When the band of the Si-O stretch of OH bonded to Si (mixed with the antisymmetric Si-N stretch of NH bonded to two Si; one mode per cell) at the reacting site after the step O-H* + HfCl4 → O-HfCl3* + HCl on β-Si3N4(0001) with 6.0 OH and 6.0 NH per nm² (1.5 nm² cell) is calculated with DFT-PBEsol (remark: the product may have lower forms), the mean bond distance of the stretching bonds is 1.641 angstrom.

When the band of the Si-H stretch of SiH bonded to three Si (4 modes per cell) beside the reacting site before the step GaCl3(g) → GaCl2* + Cl* (at two bonded surface atoms (bare Si and bare Si)) on Si(110) slab with H atoms on the remaining surface sites (cell covering 1.3 square nanometres) is calculated with r²SCAN+rVV10, the mean bond distance of the stretching bonds is 1.495 angstrom and the bond-projected interatomic force constant in Cartesian coordinates is 15.8 eV/Å².